DFT results

At the HSE06 level, Fe substituting for Hf in HfZrO₄ (Pc, monoclinic) (net spin 5 μB at charge +1 and 6 μB at charge 0) (remark: the same atoms are lower as another defect; the spin is unsure; the host also self-traps holes; such energies were too low in their lab check) shows a vertical photoionization energy (hole release from charge +1) of 1.98 eV. At the HSE06 level, Ca substituting for Hf next to the O vacancy in monoclinic HfO₂ (on the O site with 3 Hf neighbours at a mean 2.08 Å, net spin 1 μB at charge +1 and 0 μB at charge 0) (remark: one charge is never the lowest (negative U); the host also self-traps holes; such energies were too low in their lab check) shows a vertical photoionization energy (hole release from charge +1) of 1.96 eV. According to HISS, Mg on In's site in bixbyite In2O3 (Ia-3) (on the In site with 6 O neighbours at a mean 2.19 Å, net spin 2 μB at charge +1 and 1 μB at charge 0) (remark: the same atoms are lower as another defect; the host also self-traps holes; such values missed their lab check) has a vertical photoionization energy (hole release from charge +1) of 2.34 eV. At the r2SCAN level, F on O's site next to interstitial H in alpha-Al2O3 (R-3c) (net spin 0 μB at charge +2 and 1 μB at charge +1, in a metastable form at charge +2) (remark: one charge is never the lowest (negative U); the pair isn't bound at some charges; such energies were too low in their lab check) shows a vertical photoionization energy (electron release from charge +1) of 6.62 eV and a vertical emission energy if radiative (hole capture at charge +1) of 0.53 eV.